surface reaction MoCl2* + H* ⟶ MoCl* + HCl* on the Mo(111) slab by harmonic transition-state theory on rev-vdW-DF2 (remark: this method missed its lab check on barriers; only an estimate, as no saddle converged; a reactant or product has no intact minimum) => 200 °C forward rate constant per site at unit coverages, log10(k/s⁻¹) -19.1, 300 °C forward rate constant per site at unit coverages, log10(k/s⁻¹) -13.3, 400 °C forward rate constant per site at unit coverages, log10(k/s⁻¹) -9.3
monoclinic IGZO (#10), defect pair of a fluorine interstitial defect and an aluminum dopant on a zinc site (F_i–Al_Zn), Ga and Zn ordered in rows, charge 0, atom: O with 1 Al at 1.79 Å, 1 Ga at 1.79 Å, 1 Zn at 2.10 Å and 1 F at 2.30 Å, 1.8 Å from the defect by r²SCAN ΔSCF (remark: such values missed their lab check) => oxygen 1s core-electron binding energy minus its value at the same site in the defect-free lattice -1.10 eV, O 1s core-level binding energy shift relative to the average over O sites in the perfect crystal -0.83 eV, initial-state O 1s binding-energy shift with respect to the corresponding site in the pristine crystal -1.41 eV, final-state contribution to the O 1s core-level shift relative to the same site in the perfect crystal 0.31 eV
Heusler GeNi2Zn, no grain boundaries, completely diffuse surface scattering, orientation average by PBEsol + a Boltzmann size-effect model (remark: not checked against measurements; its bulk resistivity comes from a calculation that missed its lab check) => resistivity at 295 K for a film thickness of 5 nm 24.5 micro-ohm cm, resistivity at 295 K for a film thickness of 10 nm 20.5 micro-ohm cm, resistivity at 295 K for a film thickness of 20 nm 18.5 micro-ohm cm, resistivity at 295 K for a film thickness of 50 nm 17.3 micro-ohm cm
slab model of the tetragonal HfO2 (110) surface (P42/nmc, free-standing, 6 cation layers), 3.6 × 3.6 × 5.2 Å cell setting, each surface with 1 × (2 N in place of 3 O) per 26 Å² cell by r²SCAN+rVV10 (remark: not checked against measurements; it may have no barrier to the lower form; only metastable) => out-of-plane distance between metal-ion layers 1 and 2, numbered from each free surface and averaged over the two 2.454 Å, out-of-plane distance between metal-ion layers 2 and 3, numbered from each free surface and averaged over the two 2.532 Å, out-of-plane distance between metal-ion layers 3 and 4, numbered from each free surface and averaged over the two 2.503 Å
Al/V co-doped tetragonal ZrO2 (P42/nmc) with 6.25% Al and 6.25% V on the cation sites, 0 GPa, Zr28Al2V2O64 quasirandom supercell, single configuration by r²SCAN+rVV10 (remark: this method missed its lab check; the tetragonal cell is distorted, and is tetragonal only on average) => εr^S (static, mean) 30.7, lowest principal static dielectric constant at constant strain 19.7, ε2^S (static, ε1^S ≤ ε2^S ≤ ε3^S, principal values) 34.7, maximum principal value of the clamped static dielectric tensor (constant strain) 37.6
beta-silicon nitride, defect pair of silicon on the nitrogen site and an oxygen dopant on a nitrogen site (Si_N–O_N), q = -2, 3-fold coordinated N site, host N–Si bond lengths 1.73–1.74 Å by r2SCAN meta-GGA (remark: such values missed their lab check) => N 1s binding energy shift from the defect-free crystal in the initial-state approximation, for one atom 2.6 Å from the defect centre (lower value of 2 site types at this distance) -1.29 eV, N 1s BE shift vs. defect-free bulk in the initial-state approximation (single atom 2.6 Å from the defect centre, higher-valued of 2 environments at this distance) -1.20 eV, initial-state N 1s core-level binding energy shift relative to the pristine crystal for an atom 2.8 Å from the defect center -1.61 eV, N 1s binding energy shift from the defect-free crystal in the initial-state approximation, for one atom 3.6 Å from the defect centre (lower value of 2 site types at this distance) -1.65 eV, N 1s BE shift vs. defect-free bulk in the initial-state approximation (single atom 3.6 Å from the defect centre, higher-valued of 2 environments at this distance) -0.84 eV, N 1s binding energy shift from the defect-free crystal in the initial-state approximation, for one atom 4.0 Å from the defect centre (lower value of 2 site types at this distance) -1.02 eV
hexagonal aluminum nitride (#186), N primary knock-on atom (PKA), wurtzite (B4), 4-fold coordinated by Al, 192-atom box at 0 K, initial momentum tilted about 3° from [0001] and 69° from the bond vector toward a neighbor, with the Al atom 3.1 Å ahead lying 0.2 Å off the recoil axis, one simulation with 74 eV transferred to the struck atom by HSE06 on r²SCAN geometries (remark: not checked against measurements) => stored energy of the relaxed damage 9.30 eV
hexagonal ruthenium metal (#194), vacancy-mediated jump of one Ga solute atom into an adjacent vacant Ru site, d = 2.7 Å, Δ(x, y, z) = (1, 1, 0) in fractional coordinates by r²SCAN + a wind-force scattering model (remark: this method missed its lab check; its sign is often wrong in transition metals) => electron-wind parameter K = ρZ_wind for I ∥ jump vector, counted negative when the wind drives the atom along the electron flow 62 micro-ohm cm
(0001) surface of wurtzite CoO bearing 5.7 bridging OH groups per square nanometre, representing cobalt native oxide, reaction O-H* + Ru(tmm)(CO)3 → O-Ru(CO)3(tmm·H)* (Ru(tmm)(CO)3 = tricarbonyl(trimethylenemethane)ruthenium) at a full inhibitor layer of acetic acid (bound by AcOH + OH* → C2H3O2* + H2O; 5.7 per nm²), less one molecule per cell,, lateral cell area 1.40 nm², under 10 Pa of gas by transition-state theory on HSE06-D3(BJ)//r²SCAN+rVV10 (remark: not checked against measurements; a higher saddle may lie on the way; an unconfirmed saddle; with estimated vibrations) => activation energy of the reaction from the adsorbed state, from the local Arrhenius slope at 250 °C 1.82 eV, base-10 logarithm of the unimolecular rate constant from the adsorbed state in s⁻¹ at 250 °C -5.1, log10 of the reactive sticking probability at 250 °C -17.2
aqueous equilibrium [VO(OH)3] + H3PO4 + H2O ⇌ [VO2(H2PO4)(H2O)3], ligand, in any protonation state: phosphate by r²SCAN-D4/SMD//B3LYP-D4 with 12 explicit outer waters (remark: not checked against measurements, and ωB97M-V/SMD's mean absolute error on binding constants is 1.8 log units) => log K at 25 °C -2.6
electron-impact fragmentation of PbO2 gas into the cation PbO⁺ and the atomic anion O⁻ by ωB97M-V//ωB97X-D3(BJ) (remark: not checked against measurements; unsure, as CCSD(T) disagrees) => thermochemical threshold at 0 K 9.08 eV
Ge–O bond cleavage in Ge(OH)2F-OGe(OH)3 (a cluster model of GeO2) by H2O2 in aqueous solution with the reagent's O–O bond left intact, explicit solvation by 3 further H2O, 1 mol dm⁻³ etchant, by an associative mechanism by ωB97M-V/SMD//B3LYP-D4 (remark: this method missed its lab check) => G(product complex) − G(separated reactants) at 25 °C 31.1 kJ/mol